Simulation summary

Within HISS, a film, in (100) orientation, of Au1 Cu1 Rb2 Te2 (about 8 Å thick (on the ordered crystal's own axes), with Cs for the outermost Rb) is found to have an electron affinity (EA) of 1.61 eV. Within HSE, Nb1 Sn1 Ta1 Te6 in Cm is found to have a density of states within about 0.4 eV of the Fermi energy of 0.391 states/eV per atom. Within PET-MAD-S 1.6+D3(BJ) (machine-learned potential), the Ag1 B1 Se2(110) surface in I4̄2d (4.0 Å film) is found to have a surface energy per unit area of 0.31 J/m^2. The point defect Ag_Ni (next to 12 Ni) in Cr1 Ni7 in Fm3̄m (1 in 28) was studied in PET-OMat-S (machine-learned potential), where its energy of substitution equals 0.96 eV. the Cs1 In1 P2 Zn1(010) surface in C2/m (8.3 Å film) was studied in r2SCAN+D3(BJ)-ATM, where its surface energy per unit area equals 0.58 J/m^2. Fr1 I2 K1 in R3̄m was studied in GGA-PBEsol, where its effective mass of electrons equals 0.31 m_e. The point defect Zn_Hg (site 5 of 5) in Cd1 Hg5 S1 Te5 in Cm (1 in 15) was studied in HSEsol, where its calculated gap between the highest occupied and lowest unoccupied levels equals 0.143 eV. FeCoPd2Ni5 in Cm was studied in r²SCAN, where its calculated energy gap equals 0.00 eV. Within GGA-PBEsol, RuPt4NiGe4 in Amm2 is found to have a density of states within about 0.4 eV of the Fermi energy of 0.477 states/eV per atom. A neutral Al-on-Mg antisite in CaMgAl4 in F-43m (48-atom cell, from the pure elements) was studied in SOGGA (remark: doubtful), where its energy of formation equals 0.67 eV. Ga substituting for Si in Ti3Si in Cmcm (1 in 8) was studied in GGA-PBEsol, where its density of states within about 0.4 eV of the Fermi energy equals 1.002 states/eV per atom. Ag1 La3 Mg2 in P4/mmm was studied in r2SCAN+SOC, where its density of states within about 0.2 eV of the Fermi energy equals 0.962 states/eV per atom. Within LDA, the point defect V_Sb⁰ (next to 5 S and 1 Se) in S3 Sb4 Se3 in P2₁/m (40-atom cell, from the pure elements) (remark: doubtful: it includes the strain energy of another functional's geometry) is found to have an energy of formation of 3.24 eV. Co6 Ru1 in R3̄ was studied in SevenNet-l3i5 (machine-learned potential), where its formation energy equals 0.08 eV/atom. Within GGA-PBEsol, Ge1 Te4 Y5 in I4/m (remark: without LO-TO splitting) is found to have a maximum zone-center phonon frequency (no LO-TO splitting) of 211 1/cm. Within MACE-MPA-0 (machine-learned potential), Bi substituting for Hg in Cd3HgS3Se in R3m (1 in 4) is found to have an energy of substitution of 0.44 eV. Within GGA-PBEsol, a neutral Mn-on-Ag antisite (4-fold site) in Ag2MnCl5 in P1 (32-atom cell) is found to have a calculated maximum gap around the Fermi energy of 0.209 eV and a calculated gap between the highest occupied and lowest unoccupied levels of 0.111 eV. The point defect V_In⁰ in In1 Ir2 Sc1 in Fm3̄m (32-atom cell) was studied in LDA (remark: doubtful: the average over energy may be far from the value at the Fermi level itself, and can even change the other way), where its density of states within about 0.4 eV of the Fermi energy equals 0.328 states/eV per atom. Within r²SCAN, the point defect Bi_Mn in Cu3Au-type MnPt₃ (1 in 8) (remark: doubtful) is found to have an energy of substitution of 2.19 eV. Within HSE, the (100) surface of LaIrRhAs2 in P4/nmm (8.6 Å film) is found to have a calculated energy gap of 0.00 eV. Within rVV10, a two-dimensional crystal of Cr1 Mn3 Te8 in R3̄m (2 layers) is found to have a work function of 4.94 eV. Within r²SCAN, TiMo2NbC4 in C2/m is found to have a formation energy of -0.46 eV/atom. The point defect Cd_Ag (6-fold site) in Ag1 O3 Te1 in P2₁/m (1 in 8) was studied in GGA-PBEsol, where its energy of substitution equals -1.18 eV. the Mn1 O8 Sb2 V1(100) surface in Cmmm (9.7 Å film) was studied in SOGGA, where its magnetization M equals 0.28 μB per atom. The point defect Cd_Au (site 2 of 5) in Au9 Ti1 in C2/m (1 in 27) was studied in HSE, where its density of states within about 0.4 eV of the Fermi energy equals 0.316 states/eV per atom. Within r²SCAN, the point defect Cuᵢ⁰ in rhabdophane-type LaPO₄ (36-atom cell) is found to have a net spin magnetisation per cell of 1 μB and a largest on-site spin moment of 0.134 μB. Within GGA-PBEsol, a film, in (001) orientation, of In2 Pd1 Sc1 (about 11 Å thick (on the ordered crystal's own axes)) is found to have a calculated energy gap of 0.00 eV. Within BEEF-vdW, the Cd2 S2 Te1 Zn1(010) surface in Cm (6.2 Å film) is found to have an electron affinity (EA) of 4.12 eV. Within r²SCAN, Au substituting for Pt (site 2 of 3) in BaPt2P3 in P21/c (1 in 8) is found to have an a-axis lattice constant of 8.421 angstrom, a lattice parameter b of 5.805 angstrom, a unit-cell parameter c of 11.72 angstrom, an avg. dopant–NN distance (4 neighbors) of 2.480 angstrom and a volume change per atom of 0.787 %. Within GGA-PBEsol, the point defect Au_Tm⁰ in Au1 Ni4 Tm1 in F4̄3m (24-atom cell) is found to have a density of states within about 0.4 eV of the Fermi energy of 2.000 states/eV per atom, a spin polarisation near the Fermi level of -51.12 % and a largest on-site spin moment of 1.554 μB. BiRhBr6 in C2 was studied in LDA, where its calculated minimum vertical band gap equals 1.255 eV. the Fe4 Sn2 U1(100) surface in P4₂/mnm (10.6 Å film) was studied in r²SCAN (remark: doubtful), where its calculated energy gap equals 0.00 eV.